{"formula": "Sc2Hf2O7", "sg": "C2/m", "xc": "r2SCAN", "E_f [eV atom⁻¹]": -3.7}
{"formula": "MgCN2", "sg": "R-3m", "xc": "LDA", "remark": "doubtful: it includes the strain energy of another functional's geometry", "E_f [eV atom⁻¹]": -0.8, "measured": "formation enthalpy -61 kcal/mol (298 K)"}
{"formula": "In2PbBi2", "sg": "C2/m", "xc": "BLYP", "remark": "doubtful: it includes the strain energy of another functional's geometry", "E_f [eV atom⁻¹]": 0.2}
{"formula": "W4NiGaC2", "sg": "P-6m2", "xc": "r²SCAN+rVV10", "E_f [eV atom⁻¹]": 0.2}
{"formula": "W3Si4", "sg": "I4/mmm", "xc": "r2SCAN", "E_f [eV atom⁻¹]": -0.3}
{"formula": "Li2BaCdSb2", "sg": "C2/m", "xc": "MS0", "remark": "doubtful: it relaxed to a cell whose proportions differ from the given one's by over 8%", "E_f [eV atom⁻¹]": -0.7}
{"formula": "SrGaAlSe4", "sg": "P4/nbm", "xc": "PET-OMat-S (machine-learned potential)", "E_f [eV atom⁻¹]": -1.2}
{"formula": "HfZr2S6", "sg": "C2/m", "xc": "mBEEF", "remark": "doubtful: it includes the strain energy of another functional's geometry", "E_f [eV atom⁻¹]": -1.7}
{"formula": "ScTaO4", "sg": "Pnc2", "xc": "MACE-MPA-0+D3(BJ) (machine-learned potential)", "E_f [eV atom⁻¹]": -3.4}
{"formula": "Ta2NbSb", "sg": "Ama2", "xc": "PBEsol", "E_f [eV atom⁻¹]": -0.2}
{"formula": "LuZrPSe", "sg": "R3m", "xc": "PBEsol", "E_f [eV atom⁻¹]": -1.6}
{"formula": "ScNaSSe", "sg": "R3m", "xc": "r²SCAN-L", "E_f [eV atom⁻¹]": -1.8}
{"formula": "TiV2CN2", "sg": "P-3m1", "xc": "HSE06", "E_f [eV atom⁻¹]": -1.1}
{"formula": "Mg2CdHgTe4", "sg": "Pm", "xc": "MACE-MPA-0 (machine-learned potential)", "E_f [eV atom⁻¹]": -0.6}
{"formula": "Zn2CuAl3", "sg": "P-3m1", "xc": "MACE-MPA-0 (machine-learned potential)", "E_f [eV atom⁻¹]": 0.1}
{"formula": "TiPtRhZn", "sg": "I-4m2", "xc": "vdW-DF", "E_f [eV atom⁻¹]": -0.8}
{"formula": "WIn2BiO8", "sg": "Cmmm", "xc": "TPSS", "remark": "doubtful: it includes the strain energy of another functional's geometry", "E_f [eV atom⁻¹]": -1.6}
{"formula": "Cs2AgF3", "sg": "Immm", "xc": "PET-MAD-S 1.6 (machine-learned potential)", "E_f [eV atom⁻¹]": -2.2}
{"formula": "Sr2Ir", "sg": "Fm-3m", "xc": "MS2", "remark": "doubtful: it includes the strain energy of another functional's geometry", "E_f [eV atom⁻¹]": 0.1}
{"formula": "Li2PtSn", "sg": "F-43m", "xc": "r2SCAN", "E_f [eV atom⁻¹]": -0.7}
{"formula": "MgSiO3 post-perovskite", "sg": "Cmcm", "xc": "MS0", "E_f [eV atom⁻¹]": -2.7, "measured": "MgSiO3 (orthoenstatite, Pbca): formation enthalpy -1546 kJ/mol (298 K)"}
{"formula": "PdIn2", "sg": "I4/mcm", "xc": "PET-MAD-S 1.6 (machine-learned potential)", "E_f [eV atom⁻¹]": -0.4}
{"formula": "ZrMoS3Te", "sg": "P3m1", "xc": "BEEF-vdW", "remark": "doubtful", "E_f [eV atom⁻¹]": -0.9}
{"formula": "Ta3NbAu6", "sg": "Amm2", "xc": "PBEsol", "E_f [eV atom⁻¹]": -0.1}